Task: estimate the harmonic transition-state theory on RPBE//rev-vdW-DF2 result for the reaction CH2NH* → CHNH* + H* on Si-terminated ZrSi2(021) (axes c < a < b).
Answer: log10 of the forward rate constant in s⁻¹ (200 °C) 3.8, log10 of the forward rate constant in s⁻¹ (300 °C) 5.4, log10 of the forward rate constant in s⁻¹ (400 °C) 6.6, log10 of the backward rate constant in s⁻¹ (300 °C, per site at unit coverages) 3.1 and log10 of the reaction probability per collision from the gas (300 °C) -2.9